DFT results

the gas-phase dissociative electron attachment e⁻ + GaHEt2 → GaHEt⁻ + C2H5 was studied in r2SCAN-D4//ωB97X-D3(BJ) (remark: not checked against measurements), where its thermochemical threshold E_th(0 K) equals 1.73 eV. Phosphorus on the silicon site complexed with a hydrogen interstitial defect in low quartz (SiO2) (charge -1, spin 1/2, about C1 symmetry, nucleus: O with 2 Si at 1.61 Å, 3.78 Å from the atom with the most spin) was studied in DD-PBE0 on HSE06 geometries (remark: this charge is never the stable one), where its isotropic hyperfine interaction with the oxygen-17 nucleus equals -5.00 MHz, its ¹⁷O dipolar hyperfine coupling T (A∥ = a_iso + 2T) equals -0.63 MHz, its ¹⁷O nuclear quadrupole coupling e²Qq/h equals -5.56 MHz and its integrated spin magnetization in the atom's Voronoi volume equals 0.014 electrons. gaseous ZnCl(O2CH) (name: chloro(formato)zinc) was studied in binary-encounter-Bethe (BEB) theory on Hartree-Fock orbitals with an ωB97M-V threshold (remark: not checked against measurements), where its maximum total ionisation cross section by electron impact equals 9.75 Å² and its electron energy at the ionization cross section maximum equals 90 eV. Within rev-vdW-DF2, the dissociation of adsorbed Al(C2H5)2(acac) into adsorbed Al(C2H5)2 and adsorbed acac on Al/Ni-terminated NiAl(110) (acac: acetylacetonate) (remark: DFT didn't follow the whole path) is found to have a breaking Al-O bond distance at the TS of 2.85 Å, a magnitude of the TS imaginary frequency with the slab atoms held fixed of 47 cm-1, a Q_ads^TS (Bader, net) of -1.10 e and a ZPVE correction to the forward barrier height of -0.04 eV.